Simulation summary

LaBiSnS5 [Pnma] | r2SCAN+rVV10 | formation energy: -1.12 eV atom⁻¹
YMo [P4/nmm, No. 129] | r²SCAN | formation energy: 0.13 eV atom⁻¹
Ti₂Ni₃Bi₃ [Cc, No. 9] | r2SCAN+rVV10 | formation energy: -0.24 eV atom⁻¹
Be₃₇Si₅P₂₆ [C222, No. 21] | SCAN | formation energy: -0.30 eV atom⁻¹
Co₂Pt₈Be₇Ga₃ [Pmmm, No. 47] | r²SCAN | formation energy: -0.63 eV atom⁻¹
Cs₄K₄CrO₅(N₃)₃F [P1, No. 1] | r2SCAN+rVV10 | formation energy: -1.14 eV atom⁻¹
CaB2O4 [P21/c] | r²SCAN | formation energy: -2.91 eV atom⁻¹; vs measured: CaB2O4 (Pbcn): formation enthalpy = -2027.1 kJ/mol (298 K)
GeIr₂O₇ [P2₁/c, No. 14] | r2SCAN+rVV10 | formation energy: -1.12 eV atom⁻¹
Ti₂VTeSe₄ [P-1, No. 2] | r2SCAN+rVV10 | formation energy: -1.12 eV atom⁻¹
Zn2Au2O3 [C2/m] | r²SCAN | formation energy: -0.90 eV atom⁻¹
NbRuWTe₆ [P-62c, No. 190] | r2SCAN+rVV10 | formation energy: -0.22 eV atom⁻¹
SrCrC₂ [P6₃/mmc, No. 194] | GGA-PBEsol | formation energy: 0.14 eV atom⁻¹
Cu₂FeGa₃O₇ [R3m, No. 160] | r2SCAN+U+rVV10 | formation energy: -1.66 eV atom⁻¹
NiAlTaO6 [Pnn2] | r2SCAN+U | formation energy: -2.36 eV atom⁻¹
NbO(PO₄) [I-4m2, No. 119] | r²SCAN | formation energy: -2.67 eV atom⁻¹
ScTaFe₄Al₂ [P4/mmm, No. 123] | r²SCAN | formation energy: -0.14 eV atom⁻¹
SrCeEuYBi2Au2O12 [P1] | r²SCAN | formation energy: -2.13 eV atom⁻¹
Ni₂HfO₅ [R-3m, No. 166] | r2SCAN+U | formation energy: -1.74 eV atom⁻¹
Hf₂TiO₅ [Cmcm, No. 63] | r2SCAN+U | formation energy: -3.51 eV atom⁻¹
Ca₄AuSb₃ [P2₁/m, No. 11] | r²SCAN | formation energy: -1.06 eV atom⁻¹
CaHf₅Pd [P2/m, No. 10] | r²SCAN | formation energy: -0.15 eV atom⁻¹
Mg2Be(CN2)3 [Pc] | r2SCAN+rVV10 | formation energy: -0.69 eV atom⁻¹
Rb₅ZnGeBr₃ [P2₁/m, No. 11] | r²SCAN | formation energy: -1.24 eV atom⁻¹
Zn₂O(CN₂) [P4/nmm, No. 129] | r2SCAN+rVV10 | formation energy: -0.41 eV atom⁻¹
Ni₂MoSe₅ [P3m1, No. 156] | r2SCAN+rVV10 | formation energy: -0.46 eV atom⁻¹
ZrMnFe [P3m1] | r²SCAN | formation energy: -0.12 eV atom⁻¹
ScCr2Zn [P4/mmm] | r²SCAN | formation energy: 0.01 eV atom⁻¹
CdMn₄Se₅ [Cmcm, No. 63] | r2SCAN+rVV10 | formation energy: -0.86 eV atom⁻¹
Ti₅Cu₈Al₃ [Pm-3m, No. 221] | r²SCAN | formation energy: -0.26 eV atom⁻¹
Ac₂NI₃ [Pbcn, No. 60] | vdW-DF-cx | formation energy: -1.61 eV atom⁻¹
ErNi₄B [P6/mmm, No. 191] | r²SCAN | formation energy: -0.50 eV atom⁻¹
In₂RuMoSe₆ [P-1, No. 2] | r2SCAN+rVV10 | formation energy: -0.46 eV atom⁻¹